Calculated properties

According to r²SCAN, an interstitial H atom in In₂Mg₄N in Cmmm has a binding energy Eb of one inserted H atom of -0.59 eV and a volume change on inserting one H atom of 2.6 Å^3.

At the r²SCAN level, an interstitial H atom in titanium digermanide in Cmcm (remark: in a cell of 12 atoms) shows a binding energy Eb of one inserted H atom of -1.23 eV and a volume change on inserting one H atom of 5.2 Å^3.

According to r²SCAN, an interstitial H atom in Ni₂GeSi in Pmn2₁ has a binding energy Eb of one inserted H atom of -1.00 eV, a volume change on inserting one H atom of 3.2 Å^3 and a change in the cell's net magnetic moment due to a single hydrogen interstitial of 0.00 μB.

According to r2SCAN+rVV10, an interstitial H atom in PdSbAs in P2₁3 has a binding energy Eb of one inserted H atom of -0.65 eV, a volume change on inserting one H atom of 8.6 Å^3 and a change in the cell's net magnetic moment due to a single hydrogen interstitial of 0.00 μB.

At the r2SCAN+rVV10 level, interstitial H in Sc4Mg3CdSb4Te4 in P4/mmm shows a binding energy Eb of one inserted H atom of -0.91 eV, a volume change on inserting one H atom of 2.4 Å^3 and a change in the cell's net magnetic moment due to a single hydrogen interstitial of 0.00 μB.

According to r²SCAN, interstitial H in W2N3 in P63/mcm has a binding energy Eb of one inserted H atom of -0.18 eV, a volume change on inserting one H atom of 2.1 Å^3 and a change in the cell's net magnetic moment due to a single hydrogen interstitial of 0.00 μB.

At the r²SCAN level, an interstitial H atom in Pt₃Ta in Pmmn shows a binding energy Eb of one inserted H atom of -0.68 eV, a volume change on inserting one H atom of 3.0 Å^3 and a change in the cell's net magnetic moment due to a single hydrogen interstitial of 0.00 μB.

At the r²SCAN level, an interstitial H atom in MgLi₆Te₄ in P6₃mc shows a binding energy Eb of one inserted H atom of -1.58 eV, a volume change on inserting one H atom of 8.3 Å^3 and a change in the cell's net magnetic moment due to a single hydrogen interstitial of 0.69 μB.

According to r2SCAN+U, interstitial H in LiMoO2 in R-3m has a binding energy Eb of one inserted H atom of -1.86 eV, a volume change on inserting one H atom of 8.7 Å^3 and a change in the cell's net magnetic moment due to a single hydrogen interstitial of 1 μB.

According to r2SCAN+rVV10, interstitial H in B2AsP in I-42d has a binding energy Eb of one inserted H atom of -2.35 eV, a volume change on inserting one H atom of 7.9 Å^3 and a change in the cell's net magnetic moment due to a single hydrogen interstitial of 1 μB.

At the r²SCAN level, interstitial H in BaNi2Al9 in P6/mmm shows a binding energy Eb of one inserted H atom of -0.37 eV, a volume change on inserting one H atom of 3.5 Å^3 and a change in the cell's net magnetic moment due to a single hydrogen interstitial of 0.00 μB.

At the r²SCAN level, an interstitial H atom in D019 yttrium trialuminide in P6₃/mmc shows a binding energy Eb of one inserted H atom of -0.19 eV, a volume change on inserting one H atom of 1.7 Å^3 and a change in the cell's net magnetic moment due to a single hydrogen interstitial of 0.00 μB.

At the r²SCAN level, an interstitial H atom in Pd₅Ni in P4/mmm shows a binding energy Eb of one inserted H atom of 0.15 eV and a volume change on inserting one H atom of 4.9 Å^3.

At the r²SCAN level, an interstitial H atom in Ni₂Zr₃Sc₃ in Pmc2₁ shows a binding energy Eb of one inserted H atom of 0.85 eV, a volume change on inserting one H atom of 2.6 Å^3 and a change in the cell's net magnetic moment due to a single hydrogen interstitial of 0.00 μB.

At the r²SCAN level, an interstitial H atom in NiTiB₂ in Cmcm shows a binding energy Eb of one inserted H atom of -1.04 eV, a volume change on inserting one H atom of 1.8 Å^3 and a change in the cell's net magnetic moment due to a single hydrogen interstitial of 0.00 μB.

At the r²SCAN level, an interstitial H atom in HgCuPd₆RhRuSc₁₀ in P4mm shows a binding energy Eb of one inserted H atom of 0.40 eV, a volume change on inserting one H atom of 1.3 Å^3 and a change in the cell's net magnetic moment due to a single hydrogen interstitial of 0.00 μB.

According to r²SCAN, an interstitial H atom in Hf₂ScN₃ in P-3m1 has a binding energy Eb of one inserted H atom of -1.47 eV, a volume change on inserting one H atom of 3.6 Å^3 and a change in the cell's net magnetic moment due to a single hydrogen interstitial of 0.00 μB.

At the r²SCAN level, an interstitial H atom in CoU₆ in I4/mcm shows a binding energy Eb of one inserted H atom of 0.02 eV, a volume change on inserting one H atom of 4.0 Å^3 and a change in the cell's net magnetic moment due to a single hydrogen interstitial of -2.83 μB.

At the r²SCAN level, an interstitial H atom in Ti₅N₆ in P3 shows a binding energy Eb of one inserted H atom of 1.29 eV, a volume change on inserting one H atom of -0.9 Å^3 and a change in the cell's net magnetic moment due to a single hydrogen interstitial of 0.00 μB.

At the r²SCAN level, an interstitial H atom in Tc₂MoSi in Fm-3m shows a binding energy Eb of one inserted H atom of -1.00 eV, a volume change on inserting one H atom of 3.0 Å^3 and a change in the cell's net magnetic moment due to a single hydrogen interstitial of 0.00 μB.

According to r²SCAN, interstitial H in ScNi4In in F-43m has a binding energy Eb of one inserted H atom of -0.02 eV, a volume change on inserting one H atom of 3.7 Å^3 and a change in the cell's net magnetic moment due to a single hydrogen interstitial of 0.00 μB.

At the r²SCAN level, an interstitial H atom in half-Heusler ZnNiSb shows a binding energy Eb of one inserted H atom of -0.78 eV, a volume change on inserting one H atom of 5.7 Å^3 and a change in the cell's net magnetic moment due to a single hydrogen interstitial of 0.00 μB.

According to r²SCAN, an interstitial H atom in Au₃Lu₃Sb₄ in I-43d has a binding energy Eb of one inserted H atom of -1.35 eV, a volume change on inserting one H atom of 6.9 Å^3 and a change in the cell's net magnetic moment due to a single hydrogen interstitial of 0.00 μB.

According to BEEF-vdW, an interstitial H atom in Al₁₉Ti₃Zr₂Sc₄ in P4/mmm has a binding energy Eb of one inserted H atom of 0.82 eV and a volume change on inserting one H atom of 0.4 Å^3.